Simulation summary

We ran PBEsol ΔSCF on r2SCAN+rVV10 geometries on a C atom (in C5H5Co; bonded to H, 2 C and Co; one of 5 alike) of the adsorbed product of the step Co(C5H5)(CO)* → Co(C5H5)* + CO* (earlier: CoCp(CO)2 dissociates at its bond to CO) on clean Cu(111) (at a coverage of 1.14/nm²) (remark: not checked against measurements; may be in another magnetic state; the product may have lower forms) and found that its core-level C 1s binding-energy shift (relative to C bonded to H, 2 C and Co in gaseous CoCp(CO)2, after adding the adsorbate-free surface's work function) is -2.08 eV.
When an O atom (bonded to 1 In and 2 Ga; 3.79 Å from the defect) at interstitial H (charge -1; as H on metal; nearest metals Ga at 1.5 Å, Ga at 2.5 Å, Ga at 2.7 Å, In at 2.9 Å and In at 3.2 Å) in amorphous In-Ga-Zn oxide (In:Ga:Zn = 2:3:1) is calculated with LAK on r2SCAN geometries (remark: such values missed their lab check; a learned potential made the glass; usually not the lowest form at this charge), the ¹⁷O quadrupolar coupling constant C_Q is 5.88 MHz.
We ran HSE06 on r2SCAN geometries on AlP (F-43m) at 6.25% S occupancy of the P site (1.5×10²¹ S atoms per cm³) (periodically doped with neutral impurities, r2SCAN cell parameters from before doping, excluding SOC) (remark: not checked against measurements) and found that its shift of the valence band maximum on doping, referenced to the host atomic cores is -0.114 eV, its VBM spectral weight is 95 %, its S contribution to the valence band maximum is 1.7 %, its conduction-band shift ΔEc relative to the undoped crystal, aligned at the host cores is -0.110 eV, its conduction-band-edge spectral weight after doping is 99 % and its S-projected weight of the conduction-band edge is 3.7 %.
When gaseous LaH(NMe2)2 (name: bis(dimethylamido)hydridolanthanum) is calculated with binary-encounter-Bethe (BEB) theory on Hartree-Fock orbitals with an ωB97M-V threshold (remark: not checked against measurements), the peak electron-impact total ionization cross section (TICS) is 22.0 Å² and the electron energy at the ionization cross section maximum is 72 eV.